Calculated properties

When GaAs (F-43m) with Cd on 3.7% of the Ga sites (8.1×10²⁰ cm⁻³) (periodic array of neutral dopants, at the undoped r2SCAN lattice, no spin-orbit coupling) is calculated with TASK on r2SCAN geometries (remark: not checked against measurements), the VBM energy of the doped crystal relative to the pristine VBM, after alignment at the host cores is 0.163 eV, the retained spectral weight at the valence band maximum (VBM) is 88 %, the VBM weight on Cd is 4.7 %, the host-core-aligned shift of the conduction band minimum (CBM) with doping is 0.051 eV, the unfolded weight at the conduction band edge Ec is 94 % and the Cd contribution to the conduction band minimum is 0.2 %.

When Cu migration by the vacancy mechanism in ZrB2 (P6/mmm) (on Zr's site, paired with a vacancy of Zr) is calculated with PBEsol on r2SCAN geometries (remark: not checked against measurements; an upper bound; activation energies built on it missed their lab check), the Em in the (001) plane is 4.25 eV and the E_saddle,max (solute hops) − E_min (solute–vacancy pair) is 0.23 eV.

When the reaction H2S(g) → SH* + H* (dissociative adsorption) at the two atoms of one dimer (bare Si and bare Si) on otherwise Cl-passivated Si(001)-2×1 surface (2.36 nm² supercell) is calculated with r2SCAN+rVV10, the ΔE_ZPE of the intrinsic activation barrier (adsorbed state → TS) is -0.09 eV, the ΔE_ZPE of the TS with respect to the separated reactants is 0.00 eV, the ΔZPE_ads before reaction is 0.10 eV and the zero-point vibrational contribution to the energy of reaction, with the separated reactants as the zero of energy and the product as the final state is 0.08 eV.

When a neutral Al atom on Ge's site in 2×1 reconstruction of the clean Ge(001) surface (1.28 nm² supercell) is calculated with HSE06-D3(BJ)//r2SCAN+rVV10 (remark: r2SCAN+rVV10 missed its lab check; may include the trapping of the dopant's carrier), the ΔE_seg (L9 → L6), <0 favourable is -0.02 eV.

When the gas-phase reaction [Ta(NH2)5]2 → 2 Ta(NH2)5 is calculated with a collision-limit estimate on PBE0-D3(BJ) (remark: not checked against measurements), the upper-bound log10 k(p→∞) at 200 °C, with k in s⁻¹ is 7.2, the upper-bound log10 k(p→∞) at 300 °C, with k in s⁻¹ is 9.7 and the upper-bound log10 k(p→∞) at 400 °C, with k in s⁻¹ is 11.4.

We ran RPBE//rev-vdW-DF2 on the reaction H2O* + O* → 2 OH* on Si-terminated tetragonal MoSi2(112) precovered with 14.5 O per nm² (supercell area of 1.24 nm²) (remark: not checked against measurements; the surface itself rearranges; the layer rearranges into a lower form than its reference; the layer has a lower arrangement that the search missed; may include a further rebuilding of the surface) and found that its ΔE of reaction with adsorbates at infinite separation is -0.07 eV.

We ran r2SCAN + Boltzmann transport with a constant mean free path on HgCd2 (No. 139) (structure optimized with r2SCAN) (remark: not checked against measurements) and found that its orbital MR (B ⊥ I, Bλ = 100 T nm, three-axis average) is 2.2 %, its orbital MR (B ⊥ I, Bλ = 1000 T nm, three-axis average) is 46 %, its longitudinal Lorentz-force magnetoresistance Δρ/ρ0 (three-axis mean, B × mean free path = 100 T nm) is 1.6 % and its longitudinal Lorentz-force magnetoresistance Δρ/ρ0 (three-axis mean, B × mean free path = 1000 T nm) is 24 %.

When the fcc Cu(111)/hcp Ti(0001)/fcc Cu(111) junction with 2 atomic layers of Ti (films in order from the bottom, supercell of 4/3/4 surface cells, strained ≤ 0.4% to match, close-packed rows of each film at 30° then 30° to those of the film below, lower and upper leads as twin variants) is calculated with PBEsol + Landauer transport (remark: the same calculation in r2SCAN missed its lab check on sharp joins of pure metals; an idealized interface; a lower structure may exist), the RA is 2.28 fΩ m², the mean electron reflectivity is 71.8 % and the Landauer G/A is 0.3150 ×10¹⁵ S/m².